First-principles data

When bromine replacing astatine in AtFr (Pm-3m) (1 in 16) is calculated with LAK (remark: doubtful: it includes the strain energy of another functional's geometry), the substitution energy E_sub is -0.59 eV. We ran PET-MAD-S 1.6 (machine-learned potential) on Ca3Mg2Al7 (C2/m) and found that its atomic volume is 21.5 Å3/atom. When SnPt2S4Se2 (P3m1) is calculated with HISS, the calculated largest eigenvalue gap in the neighborhood of the Fermi level is 1.515 eV and the calculated electronic gap between occupied and empty levels is 1.515 eV. When a neutral selenium vacancy defect (site 6 of 6) in Rb2Se5Si2 (C2/c) (36-atom cell, from the pure elements) is calculated with HSE06 hybrid DFT, the formation enthalpy is 1.46 eV. We ran SevenNet-0+D3(BJ) (machine-learned potential) on AlB3N2P2 (Cm) and found that its Voigt–Reuss–Hill shear modulus is 32.22 GPa, its VRH-averaged elastic modulus E is 84.46 GPa and its Poisson's ratio (Voigt–Reuss–Hill average) is 0.311. When AlCZr2 (R-3m) is calculated with HISS, the D(E) averaged from about 0.4 eV below to about 0.4 eV above EF is 0.247 states/eV per atom. When antiperovskite Cr3GaN (Pm-3m) is calculated with PBEsol+DMFT, the largest persistent d-electron local moment in the paramagnet is 0.729 μB and the maximum short-time (τ = 0) d-shell moment is 2.140 μB. We ran r2SCAN meta-GGA on the (11-20) surface of B2PSb (R3m) (10.4 Å film) and found that its calculated band gap is 0.21 eV. When Co2Fe5NiPd2 (P4/mmm) is calculated with r2SCAN meta-GGA, the D(E) averaged from about 0.4 eV below to about 0.4 eV above EF is 0.625 states/eV per atom, the spin polarisation near the Fermi level is -60.49 % and the largest on-site spin moment is 3.222 μB. We ran HSE06 hybrid DFT on a neutral selenium vacancy defect in Ba4BiSe2 (I4_1/amd) (28-atom cell, from the pure elements) (remark: doubtful: it includes the strain energy of another functional's geometry) and found that its formation enthalpy is 4.74 eV. We ran r2SCAN meta-GGA on a neutral zinc vacancy defect in Ag2CaZn2 (I4/mmm) (25-atom cell, from the pure elements) and found that its formation enthalpy is 0.84 eV. When the (001) surface of AuAsTe (C2/m) (6.6 Å film) is calculated with DFT-LDA, the ionization potential is 4.59 eV. When MoCu3RuNi3 (Pmm2) is calculated with r2SCAN meta-GGA, the mean Cu–neighbor distance (12 nearest neighbors) is 2.575 angstrom. We ran MACE-MPA-0 (machine-learned potential) on the (100) surface of Mg2AgAlS4 (I-42m) (5.7 Å film) and found that its γ_surf is 0.80 J m⁻². We ran DFT (PBEsol) on a (10-10) film of In2La6Sb (about 8 Å thick (on the ordered crystal's own axes), with Al for the outermost In) and found that its WF is 3.07 eV. We ran r2SCAN meta-GGA on silver replacing magnesium (site 3 of 4) in Mg4O7Zn3 (R3m) (25% Ag) and found that its a-axis lattice constant is 3.017 angstrom, its lattice constant c is 53.07 angstrom, its ⟨d⟩ from the doped site to its 6 NNs is 2.442 angstrom and its relative change in volume per atom is 5.240 %. When the (100) surface of As2Ga2In3Sb3 (I-4m2) (4.4 Å film) is calculated with SOGGA, the calculated band gap is 0.43 eV. We ran r2SCAN+SOC on PPd4Sb3Sr2 (P-4m2) and found that its D(E) averaged from about 0.4 eV below to about 0.4 eV above EF is 0.464 states/eV per atom. When a neutral Ag-on-Pd antisite in Pd3Au3Ag (P63/m) (28-atom cell) is calculated with HSE06 hybrid DFT (remark: doubtful: the average over energy may be far from the value at the Fermi level itself, and can even change the other way), the D(E) averaged from about 0.4 eV below to about 0.4 eV above EF is 0.258 states/eV per atom. We ran HSE06 hybrid DFT on platinum replacing palladium in GaLaPd (P-6m2) (16.7% Pt) and found that its D(E) averaged from about 0.4 eV below to about 0.4 eV above EF is 0.599 states/eV per atom. We ran r2SCAN meta-GGA on lutetium replacing tellurium (4-fold site) in Ga2Te5 (I4/m) (1 in 20) and found that its a-axis lattice constant is 8.035 angstrom, its lattice constant c is 6.912 angstrom, its ⟨d⟩ from the doped site to its 4 NNs is 3.107 angstrom and its relative change in volume per atom is -2.701 %. When N2NbY (Pnma) is calculated with AM05, the calculated band gap is 0.00 eV. We ran MACE-MPA-0 (machine-learned potential) on CoSnTi (P6_3/mmc) and found that its minimum optical phonon frequency ω_min at the Γ point (imaginary modes negative) is 79.24 cm⁻¹. When AgMgY (P-62m) is calculated with LAK (remark: doubtful: it includes the strain energy of another functional's geometry), the enthalpy of formation is -0.20 eV/atom.